Relaxed structures from a DFT study of Al on Ga's site at the As core of the 90° Shockley partial in GaAs (F-43m)

They can include metastable forms and reference structures, such as a clean host or a free molecule. Learned potentials proposed many of the starting structures, and made any amorphous part.

The defect in the dipole's cell (AlAs288Ga287, charge -2), relaxed in r2SCAN:
576
Lattice="19.6274 -19.6999 0.0151 21.968 19.6999 -0.0305 0 0 16.0337" pbc="T T T"
As 10.974 -10.278 0.012
As 17.957 -10.269 0.005
Ga 20.278 -9.446 0.004
As 20.319 -6.987 0.007
As 27.194 -6.994 0
Ga 22.636 -6.158 0.004
Ga 29.497 -6.209 0.013
Ga 8.6 -6.119 0.012
As 29.554 -3.772 0.02
As 36.235 -3.794 0.004
As 8.51 -3.661 0.013
As 22.753 -3.702 0.007
Ga 3.818 -2.866 0.008
Ga 18.192 -2.878 0.002
Ga 25.069 -2.867 0.002
As 18.528 -0.433 0.003
As 25.346 -0.418 0.005
Ga 1.121 0.41 0.014
Ga 20.848 0.415 -0.009
As 21.132 2.864 0
As 28.104 2.862 0.011
As 14.356 2.999 -0.009
Ga 16.639 3.745 0
Ga 23.463 3.7 0.003
As 30.568 6.112 0.023
As 16.71 6.179 0.002
As 23.578 6.158 -0.002
Ga 32.919 6.92 -0.012
Ga 19.004 6.985 -0.005
Ga 25.907 6.979 0.004
As 19.026 9.43 -0.006
As 25.945 9.44 -0.006
Ga 14.433 10.205 0.018
Ga 21.323 10.26 -0.012
Ga 28.272 10.263 0.003
As 21.287 12.713 -0.02
As 28.25 12.727 -0.013
Ga 16.685 13.473 -0.009
Ga 23.587 13.541 -0.021
Ga 31.838 -2.966 0.108
As 3.462 -0.416 0.075
Ga 7.914 0.399 0.054
Ga 30.507 3.629 0.054
As 14.409 12.635 0.052
As 32.199 -0.575 0.239
Ga 13.888 0.616 0.272
Ga 11.644 0.61 1.305
Ga 12.181 -6.059 1.939
As 12.245 -3.574 1.85
As 34.644 -0.529 1.906
Ga 39.276 0.407 1.947
As 10.965 2.932 1.895
Ga 8.702 7.022 1.944
As 16.957 -16.837 1.993
Ga 19.26 -16 2.005
As 19.157 -13.545 2.006
As 26.044 -13.501 1.987
Ga 14.452 -12.768 2.01
Ga 21.463 -12.722 2.006
As 14.459 -10.279 2.004
As 21.433 -10.266 2.006
As 28.309 -10.248 1.986
Ga 30.621 -9.49 1.997
Ga 9.817 -9.402 2.02
Ga 16.793 -9.446 2.012
Ga 23.735 -9.434 2.007
As 30.617 -7.066 2.001
As 16.838 -6.976 2.018
As 23.766 -6.984 2.008
As 9.832 -6.906 2.01
Ga 19.175 -6.161 2.014
Ga 26.073 -6.171 2.003
As 5.034 -3.668 2.02
As 19.302 -3.701 2.023
As 26.161 -3.719 2.004
Ga 21.639 -2.866 2.014
Ga 28.465 -2.918 2.007
Ga 35.129 -2.904 1.999
Ga 14.687 -2.816 1.98
As 28.713 -0.465 1.965
As 21.913 -0.414 2.024
Ga 17.5 0.402 2.037
Ga 24.243 0.43 2.006
As 4.236 2.873 1.996
As 17.712 2.86 2.005
As 24.603 2.875 2.014
Ga 34.131 3.525 1.992
Ga 20.015 3.69 2.009
Ga 26.974 3.691 2.026
Ga 6.489 3.758 1.958
Ga 13.207 3.822 1.968
As 34.088 6.043 1.986
As 20.127 6.145 2.001
As 13.267 6.24 1.998
As 27.069 6.156 2.014
Ga 29.425 6.947 2.037
Ga 15.574 6.981 2.006
Ga 22.435 6.982 2.003
As 15.585 9.413 2.015
As 22.474 9.44 1.995
As 29.457 9.435 2.009
Ga 17.875 10.236 1.999
Ga 24.787 10.272 1.997
As 17.841 12.678 1.994
As 24.766 12.732 1.988
Ga 20.122 13.521 1.984
Ga 27.083 13.571 1.994
As 20.02 15.971 1.97
Ga 22.294 16.812 1.969
As 21.973 19.267 1.968
Ga 32.895 -6.236 2.073
As 32.876 -3.807 2.137
Ga 7.353 -2.791 2.059
As 15.209 -0.404 2.063
Ga 4.658 0.425 2.061
As 31.682 2.732 2.065
As 7.041 -0.337 2.2
Ga 31.051 0.304 2.199
As 11.755 -0.363 3.634
Ga 35.859 0.389 3.82
Ga 11.195 -2.754 3.911
Ga 9.854 3.809 3.924
As 9.844 6.24 3.941
As 20.429 -16.827 4.01
Ga 22.72 -15.997 4.016
As 15.676 -13.549 4.008
As 22.613 -13.545 4.011
Ga 17.993 -12.724 4.011
Ga 24.904 -12.719 4.006
As 10.979 -10.274 4.019
As 17.97 -10.264 4.011
As 24.866 -10.273 4.007
Ga 27.162 -9.469 3.997
Ga 13.302 -9.4 4
Ga 20.288 -9.444 4.011
As 20.33 -6.987 4.013
As 27.164 -7.037 4.006
As 13.324 -6.907 3.98
Ga 29.474 -6.315 4.002
Ga 22.644 -6.154 4.012
Ga 15.681 -6.118 4.021
Ga 8.678 -6.006 4.021
As 29.475 -3.905 3.99
As 36.255 -3.765 3.992
As 15.779 -3.65 4.034
As 22.765 -3.7 4.014
As 8.706 -3.496 4.027
Ga 3.794 -2.875 4.011
Ga 18.162 -2.858 4.027
Ga 25.081 -2.872 4.009
As 3.454 -0.42 4.011
As 25.343 -0.421 4.008
As 38.207 -0.434 3.954
Ga 1.132 0.418 3.986
Ga 14.052 0.394 4.049
Ga 27.657 0.391 3.954
As 28.14 2.825 4.027
As 35.428 2.83 3.981
As 14.278 2.869 3.957
As 21.14 2.867 4.017
As 7.57 3.002 3.989
Ga 16.575 3.675 4.002
Ga 23.47 3.705 4.016
Ga 37.742 3.69 3.969
As 16.68 6.128 4.005
As 30.594 6.073 4.048
As 23.588 6.167 4.008
Ga 32.936 6.926 3.994
Ga 12.136 7.027 4
Ga 18.98 6.954 4.002
Ga 25.918 6.997 4.011
As 19.015 9.404 3.997
As 12.131 9.452 4.005
As 25.967 9.466 4.001
Ga 14.44 10.213 4.016
Ga 21.311 10.248 3.997
Ga 28.301 10.305 4.003
As 14.425 12.641 4.033
As 21.281 12.701 3.987
As 28.309 12.789 3.993
Ga 16.697 13.494 3.997
Ga 23.578 13.533 3.988
As 23.469 15.986 3.977
Ga 18.875 16.812 3.973
As 18.503 -0.413 4.095
Ga 20.844 0.416 4.06
Ga 30.581 3.569 4.081
Ga 31.701 -3.032 4.156
Ga 8.075 0.614 4.286
As 31.201 -0.629 4.621
Ga 10.311 0.604 5.327
As 28.936 -0.601 5.782
As 34.88 -0.466 5.861
As 10.936 2.929 5.905
As 16.962 -16.828 6.014
Ga 19.267 -15.999 6.019
As 19.161 -13.541 6.02
As 26.041 -13.499 6.025
Ga 14.504 -12.714 6.013
Ga 21.467 -12.722 6.02
As 21.435 -10.265 6.018
As 28.311 -10.25 6.001
As 14.485 -10.242 6.002
Ga 30.614 -9.465 6.026
Ga 9.819 -9.401 6.022
Ga 16.815 -9.43 6.014
Ga 23.737 -9.436 6.011
As 16.858 -6.969 6.011
As 23.768 -6.986 6.016
As 30.613 -7.037 6.031
As 9.831 -6.907 6.023
Ga 19.193 -6.156 6.018
Ga 26.075 -6.186 6.013
Ga 12.177 -6.059 6.005
As 5.007 -3.695 6.009
As 19.326 -3.701 6.017
As 26.157 -3.739 6.016
As 12.231 -3.57 6.004
Ga 28.465 -3 5.982
Ga 21.665 -2.865 6.024
Ga 35.108 -2.932 5.977
Ga 7.313 -2.811 6.01
As 21.997 -0.419 6.04
Ga 24.327 0.432 6.037
Ga 39.327 0.422 5.952
As 4.227 2.879 6.012
As 17.685 2.858 6.015
As 24.619 2.881 6.019
Ga 13.226 3.719 5.971
Ga 20.001 3.683 6.012
Ga 26.983 3.691 6.005
Ga 34.246 3.668 6.012
Ga 6.491 3.76 6.018
As 20.118 6.141 6.008
As 34.153 6.139 6
As 13.252 6.169 5.99
As 27.076 6.157 6.013
Ga 8.706 7.012 5.963
Ga 15.554 6.957 6.005
Ga 22.427 6.977 6.006
Ga 29.426 6.962 6.024
As 15.578 9.395 6.012
As 22.469 9.434 6.001
As 29.457 9.445 6.008
Ga 17.873 10.218 5.997
Ga 24.782 10.264 6.001
As 17.852 12.659 5.985
As 24.756 12.721 5.992
Ga 20.128 13.522 5.991
Ga 27.07 13.553 5.989
As 20.033 15.975 5.977
Ga 22.308 16.822 5.985
As 22.034 19.283 5.982
Ga 32.917 -6.278 6.055
As 32.89 -3.851 6.098
Ga 14.641 -2.786 6.06
As 6.757 -0.399 6.09
Ga 4.475 0.416 6.051
Ga 17.313 0.414 6.086
As 31.918 2.799 6.1
As 14.921 -0.335 6.204
Ga 32.623 0.406 6.31
As 10.2 -0.387 7.635
Ga 10.819 -2.776 7.911
Ga 35.958 0.366 7.864
Ga 9.867 3.777 7.926
As 20.427 -16.826 8.031
Ga 22.716 -15.994 8.029
As 15.675 -13.542 8.024
As 22.621 -13.536 8.025
Ga 17.995 -12.717 8.026
Ga 24.903 -12.672 8.018
As 10.983 -10.259 8.031
As 17.971 -10.254 8.024
As 24.882 -10.228 8.018
Ga 13.315 -9.423 8.011
Ga 20.291 -9.435 8.024
Ga 27.187 -9.422 8.006
As 20.335 -6.975 8.026
As 27.215 -6.975 8.019
As 13.358 -6.948 7.989
Ga 29.522 -6.179 8.035
Ga 8.6 -6.118 8.028
Ga 15.707 -6.144 8.018
Ga 22.656 -6.147 8.025
As 36.259 -3.807 7.96
As 8.509 -3.66 8.031
As 15.836 -3.688 8.015
As 22.791 -3.688 8.028
As 29.585 -3.725 8.031
Ga 3.822 -2.865 8.029
Ga 18.198 -2.872 8.024
Ga 25.122 -2.855 8.027
As 18.537 -0.428 8.026
As 25.558 -0.416 7.975
As 38.263 -0.443 7.962
Ga 20.862 0.416 8.019
Ga 27.984 0.412 7.971
As 35.441 2.808 8.01
As 7.624 2.883 7.998
As 21.134 2.867 8.017
As 28.196 2.862 7.987
As 14.352 3 8.008
Ga 16.634 3.75 8.017
Ga 23.465 3.705 8.013
Ga 37.748 3.694 8.002
As 30.603 6.105 8.021
As 9.837 6.212 7.963
As 16.706 6.183 8.015
As 23.577 6.161 8.012
Ga 32.943 6.947 8.006
Ga 12.133 6.994 7.993
Ga 19.001 6.987 8.011
Ga 25.907 6.98 8.01
As 12.13 9.425 8.006
As 19.026 9.43 8.007
As 25.946 9.441 8.007
Ga 14.439 10.193 8.017
Ga 21.322 10.262 8.005
Ga 28.272 10.267 8.008
As 14.425 12.62 8.036
As 21.29 12.713 7.998
As 28.249 12.731 7.999
Ga 16.705 13.456 7.982
Ga 23.59 13.543 7.999
As 23.489 15.996 7.992
Ga 18.872 16.792 7.978
As 3.475 -0.413 8.101
Ga 1.14 0.418 8.052
Ga 7.91 0.401 8.073
Ga 30.606 3.613 8.057
Ga 31.912 -3.023 8.165
Ga 13.881 0.617 8.29
As 32.499 -0.633 8.577
Ga 11.639 0.61 9.322
As 34.755 -0.647 9.723
As 12.244 -3.572 9.868
As 10.963 2.932 9.912
As 16.965 -16.832 10.034
Ga 19.268 -15.994 10.037
As 19.161 -13.539 10.031
As 26.044 -13.498 10.006
Ga 14.463 -12.757 10.03
Ga 21.468 -12.715 10.028
As 14.466 -10.27 10.024
As 21.443 -10.258 10.026
As 28.306 -10.244 10.008
Ga 30.611 -9.479 10.024
Ga 9.819 -9.397 10.039
Ga 16.799 -9.44 10.03
Ga 23.747 -9.421 10.027
As 30.609 -7.051 10.037
As 16.845 -6.97 10.036
As 23.789 -6.969 10.028
As 9.832 -6.902 10.028
Ga 19.184 -6.155 10.031
Ga 12.181 -6.056 9.958
Ga 26.099 -6.147 10.026
As 5.034 -3.669 10.041
As 19.319 -3.694 10.038
As 26.219 -3.691 10.032
Ga 35.135 -3.064 9.977
Ga 21.662 -2.858 10.027
Ga 14.686 -2.814 9.997
As 21.993 -0.411 10.016
Ga 17.495 0.407 10.05
Ga 24.363 0.422 9.981
Ga 39.282 0.414 9.996
As 4.237 2.874 10.018
As 17.71 2.865 10.02
As 24.627 2.875 10.004
Ga 34.143 3.553 10.017
Ga 20.013 3.696 10.022
Ga 26.995 3.678 10.005
Ga 6.489 3.76 9.978
Ga 13.205 3.821 9.985
As 27.08 6.149 10.005
As 34.101 6.062 10.005
As 13.266 6.239 10.015
As 20.124 6.151 10.017
Ga 8.701 7.024 9.964
Ga 15.573 6.98 10.02
Ga 22.433 6.984 10.017
Ga 29.426 6.963 10.02
As 15.584 9.411 10.026
As 22.473 9.442 10.012
As 29.457 9.446 10.009
Ga 17.875 10.23 10.011
Ga 24.787 10.272 10.011
As 17.844 12.671 10
As 24.766 12.732 10.007
Ga 20.123 13.518 10.001
Ga 27.083 13.57 10.011
As 20.02 15.968 9.989
Ga 22.294 16.813 9.992
As 21.975 19.27 10.002
Ga 32.919 -6.338 10.078
Ga 28.538 -2.884 10.054
Ga 7.353 -2.792 10.079
As 15.206 -0.402 10.077
As 28.927 -0.439 10.064
Ga 4.661 0.426 10.089
As 31.703 2.809 10.119
As 32.903 -3.935 10.159
As 7.043 -0.337 10.221
Ga 31.26 0.39 10.395
As 11.754 -0.363 11.65
Ga 11.194 -2.753 11.928
As 38.096 -0.45 11.937
Ga 35.676 0.314 11.934
Ga 9.854 3.807 11.941
As 20.435 -16.827 12.036
Ga 22.725 -15.992 12.038
As 15.651 -13.578 12.031
As 22.619 -13.538 12.031
Ga 17.975 -12.739 12.033
Ga 24.911 -12.704 12.025
As 10.979 -10.276 12.038
As 17.963 -10.275 12.03
As 24.881 -10.252 12.027
Ga 13.299 -9.402 12.02
Ga 20.284 -9.447 12.029
Ga 27.178 -9.433 12.018
As 20.334 -6.988 12.029
As 27.201 -6.99 12.031
As 13.325 -6.909 11.998
Ga 29.508 -6.211 12.044
Ga 15.68 -6.118 12.037
Ga 22.651 -6.148 12.028
Ga 8.678 -6.006 12.039
As 36.255 -3.803 12.011
As 15.78 -3.65 12.047
As 22.785 -3.693 12.028
As 8.706 -3.497 12.045
Ga 3.79 -2.877 12.032
Ga 18.163 -2.856 12.035
Ga 25.108 -2.858 12.03
As 3.448 -0.422 12.035
As 25.407 -0.409 12.017
Ga 1.125 0.415 12.02
Ga 20.864 0.415 12.039
Ga 27.741 0.429 12.015
As 35.368 2.776 12.01
As 14.279 2.869 11.973
As 21.147 2.867 12.02
As 28.116 2.871 12.034
As 7.571 3 12.006
Ga 16.576 3.68 12.018
Ga 23.48 3.7 12.015
Ga 37.702 3.655 12.002
As 16.679 6.134 12.024
As 30.569 6.139 12.046
As 9.843 6.237 11.957
As 23.592 6.162 12.014
Ga 32.928 6.923 12.018
Ga 12.134 7.022 12.016
Ga 18.979 6.959 12.021
Ga 25.923 6.988 12.013
As 12.13 9.446 12.021
As 19.011 9.41 12.018
As 25.969 9.459 12.01
Ga 14.445 10.188 12.04
Ga 21.309 10.247 12.016
Ga 28.3 10.302 12.015
As 21.275 12.701 12.009
As 28.31 12.786 12.008
Ga 16.699 13.463 12.01
Ga 23.575 13.531 12.007
As 23.464 15.984 11.999
Ga 18.86 16.805 11.986
As 29.569 -3.77 12.061
As 18.516 -0.412 12.092
Ga 14.051 0.394 12.064
Ga 30.509 3.67 12.098
As 14.431 12.606 12.066
Ga 31.858 -2.99 12.168
Ga 8.078 0.612 12.306
As 32.316 -0.612 12.379
Ga 10.314 0.604 13.345
As 10.939 2.928 13.922
As 16.942 -16.846 14.031
Ga 19.251 -16.009 14.035
As 19.151 -13.551 14.037
As 26.04 -13.5 14.041
Ga 14.443 -12.776 14.031
Ga 21.46 -12.724 14.036
As 14.458 -10.286 14.018
As 21.434 -10.266 14.035
As 28.307 -10.254 14.018
Ga 16.792 -9.456 14.03
Ga 30.607 -9.472 14.037
Ga 9.817 -9.403 14.041
Ga 23.738 -9.428 14.027
As 16.845 -6.989 14.025
As 23.774 -6.976 14.033
As 30.607 -7.048 14.048
As 9.831 -6.909 14.041
Ga 19.181 -6.167 14.03
Ga 26.082 -6.155 14.033
Ga 12.177 -6.06 14.022
As 5.008 -3.7 14.026
As 19.315 -3.71 14.026
As 26.186 -3.703 14.041
As 12.232 -3.571 14.02
Ga 35.124 -2.988 14.017
Ga 21.653 -2.872 14.027
Ga 7.313 -2.813 14.027
As 34.707 -0.591 13.954
As 21.97 -0.423 14.032
As 28.765 -0.445 14.043
Ga 24.288 0.43 14.019
Ga 39.233 0.394 13.961
As 4.231 2.877 14.029
As 17.69 2.858 14.028
As 24.603 2.879 14.03
Ga 34.086 3.507 14.035
Ga 13.229 3.717 13.987
Ga 20.009 3.68 14.022
Ga 26.958 3.707 14.037
Ga 6.494 3.759 14.034
As 34.083 6.032 14.017
As 20.121 6.14 14.023
As 13.255 6.165 14.005
As 27.065 6.168 14.029
Ga 8.704 7.009 13.978
Ga 15.555 6.958 14.03
Ga 22.434 6.971 14.02
Ga 29.411 6.978 14.049
As 15.576 9.396 14.046
As 22.47 9.429 14.017
As 29.451 9.455 14.029
Ga 17.869 10.224 14.023
Ga 24.785 10.256 14.015
As 17.838 12.667 14.021
As 24.756 12.714 14.008
Ga 20.117 13.524 14.011
Ga 27.07 13.546 14.006
As 20.014 15.977 13.998
Ga 22.291 16.821 14.002
As 21.975 19.279 13.991
Ga 32.912 -6.308 14.086
As 32.898 -3.905 14.147
Ga 28.496 -2.891 14.054
Ga 14.643 -2.787 14.074
As 6.758 -0.402 14.108
Ga 4.478 0.413 14.069
Ga 17.321 0.413 14.091
As 31.644 2.751 14.09
As 14.927 -0.335 14.215
Ga 31.113 0.296 14.248
As 10.204 -0.388 15.652
Ga 10.82 -2.777 15.927
Ga 9.869 3.776 15.942
As 20.425 -16.832 16.039
Ga 22.713 -15.999 16.041
As 15.651 -13.566 16.036
As 22.617 -13.542 16.039
Ga 17.973 -12.733 16.039
Ga 24.898 -12.679 16.033
As 24.873 -10.237 16.033
Ga 13.304 -9.437 16.025
Ga 27.176 -9.435 16.021
As 13.353 -6.959 16.003
Ga 15.701 -6.152 16.032
As 15.831 -3.694 16.029
As 38.167 -0.455 15.976
Ga 35.801 0.305 16.003
Al 27.665 0.429 16.012
As 35.385 2.765 16.014
As 7.627 2.881 16.014
Ga 37.696 3.668 16.003
As 9.838 6.21 15.977
Ga 12.136 6.989 16.006
As 12.132 9.418 16.014
As 23.485 15.994 16.003
Ga 18.849 16.794 16.003
